formula  space group  theory  result  measured
CaZn10In  Pmmm  r2SCAN  number of electrons in occupied 3d states per Zn atom 10; occupied Zn 3d band center relative to the Fermi level -7.85 eV; number of electrons in occupied 5s states per In atom 1.8; occupied In 5s band center relative to the Fermi level -5.14 eV; number of electrons in occupied 5p states per In atom 2.9; occupied In 5p band center relative to the Fermi level -3.51 eV  -
WCrMnAl  F-43m  r2SCAN with spin–orbit coupling  net spin magnetization 0.45 T  -
tetragonal Tl2MnSnTe4  I-42m  r2SCAN+rVV10  elastic constant C11 40.8 GPa; elastic constant C12 17.9 GPa; elastic constant C13 17.4 GPa; elastic constant C33 58.1 GPa; elastic constant C44 15.8 GPa; elastic constant C66 14.0 GPa  -
orthorhombic ScRuH3  Cmc21  r2SCAN  NN Ru–H separation 1.67 Å; NN Sc–H separation 2.11 Å  -
LaCu3Si2  C2/m  r2SCAN  number of electrons in occupied 5d states per La atom 2.4; occupied La 5d band center relative to the Fermi level -2.49 eV; number of electrons in occupied 4f states per La atom 0.2; occupied La 4f band center relative to the Fermi level -1.82 eV; number of electrons in occupied 3d states per Cu atom 9.7; occupied Cu 3d band center relative to the Fermi level -3.41 eV  -
BaMgAg2Zn  Imm2  r2SCAN  ε″ (interband, 0.5 eV) 99; ε″ (interband, 0.75 eV) 61; ε″ (interband, 1 eV) 44; ε″ (interband, 1.25 eV) 29; ε″ (interband, 1.5 eV) 15; ε″ (interband, 2 eV) 9.5  -
monoclinic VMn4Ru  C2  r2SCAN  mean net atomic charge of V from Bader analysis 0.91 e; mean net atomic charge of Mn from Bader analysis 0.00 e; mean net atomic charge of Ru from Bader analysis -0.92 e  -
monoclinic CaBeTeO5  C2/c  r2SCAN shifted to the HSE06 gap  direct absorption edge (α = 1 μm⁻¹) 5.11 eV; calculated absorption onset relative to the band gap 0.53 eV; direct absorption edge (α = 10 μm⁻¹) 5.57 eV; direct absorption coefficient at 589 nm 0.00 per μm; ideal solar conversion efficiency of a 0.5 micron thick PV cell without phonon-assisted absorption 0.0 %  -
monoclinic Ba2Sr2Pt3  C2/m  r2SCAN  Re(ε) at 633 nm 2.9; imaginary part of the dielectric constant at a wavelength of 633 nm 8.6  -
monoclinic Pb2Cu3Cl8  C2/m  r2SCAN+rVV10  volume magnetization μ_0M 0.037 T; DOS spin polarization at E_F -100 %  -
cubic Fr2AgSbCl6  Fm-3m  r2SCAN+rVV10  volume per atom 30.3 Å^3/atom  -
tetragonal zinc titanium nitride  I-42d  r2SCAN  number of electrons in occupied 3d states per Zn atom 9.9; Zn 3d-band center vs. VBM (occupied states) -5.33 eV; number of electrons in occupied 3d states per Ti atom 2.2; Ti 3d-band center vs. VBM (occupied states) -2.26 eV; number of electrons in occupied 2p states per N atom 4.4; N 2p-band center vs. VBM (occupied states) -2.15 eV  -
hexagonal CaRh2  P63/mmc  r2SCAN  hyperbolic bandwidth 0.00 eV; average interband ε₂ between 800 and 2500 nm 46  -
orthorhombic hafnium carbodiimide  Pbcn  r2SCAN  electron effective mass along [100] 0.61 mₑ; conduction-band effective mass along b 1.8 mₑ; m_e* along c 2.5 mₑ  -
tetragonal CaLa4Se5  I4/m  r2SCAN+rVV10  unscreened intraband plasma energy 4.15 eV; lowest principal unscreened plasma frequency 3.86 eV; first (lowest) plasmon energy 11.28 eV; absorptance averaged over the solar spectrum in the opaque limit 49 %; visible light transmission (VLT) through a 10 nm film 72 %; hyperbolic bandwidth 0.00 eV  -
hexagonal lead telluride  P63/mmc  r2SCAN+rVV10  energy above the hull (EAH) 171 meV per atom; cohesive energy (E_coh) 3.12 eV per atom; theoretical density 6.58 g/cm³; E_form (SOC) -0.238 eV per atom  PbTe (Fm-3m): cohesive energy = 2.41 eV per atom (heats of formation); PbTe (NaCl type, Fm-3m): formation enthalpy = -16.5 kcal/mol, or -0.358 eV/atom (298 K); PbTe (cubic, Fm-3m): density = 8.2459 g/cm³
monoclinic Ca2(OH)2IBr  Cm  r2SCAN  in-plane electron effective mass 0.38 mₑ; n-type DOS effective mass 0.36 mₑ; conduction band effective density of states N_c at room temperature 5.5e+18 cm^-3; energy separation to the next conduction band 1.33 eV; m_h* 1.0 mₑ; in-plane hole effective mass 0.67 mₑ  -
tetragonal Hf5NbRu4  P4/mmm  r2SCAN  number of electrons in occupied 5d states per Hf atom 2.9; occupied Hf 5d band center relative to the Fermi level -2.69 eV; number of electrons in occupied 4d states per Nb atom 4.3; occupied Nb 4d band center relative to the Fermi level -1.59 eV; number of electrons in occupied 4d states per Ru atom 7.4; occupied Ru 4d band center relative to the Fermi level -2.78 eV  -
orthorhombic LaNiCu  Pmma  r2SCAN  elastic constant C44 14.9 GPa; elastic constant C55 14.8 GPa; elastic constant C66 17.6 GPa  -
cubic Ta2NbMo  Fm-3m  r2SCAN  NN Ta–Mo separation 2.82 Å; NN Ta–Nb separation 2.82 Å  -
hexagonal Ti4GeC2Sb  P-6m2  r2SCAN  unscreened intraband plasma energy 4.69 eV; lowest principal unscreened plasma frequency 2.91 eV; first (lowest) plasmon energy 17.06 eV; absorptance averaged over the solar spectrum in the opaque limit 44 %; visible light transmission (VLT) through a 10 nm film 27 %; hyperbolic bandwidth 0.00 eV  -
orthorhombic Ag2SnSbS4  Pmn21  r2SCAN+rVV10  absorption cross section per unit volume of a small sphere in water from 400 to 700 nm 15 μm²/μm³; absorption cross section per unit volume of a small sphere in water from 700 to 1350 nm 7.8 μm²/μm³  -
monoclinic AgAsSe3F6  C2/m  r2SCAN+rVV10  m_dh* 4.2 mₑ; 300 K effective density of valence-band states N_V 2.2e+20 cm^-3; energy offset between the first and second valence bands 0.04 eV  -
hexagonal Bi2Cr3O8  P63mc  r2SCAN+U  total magnetic moment per atom 0.62 μ_B/atom  -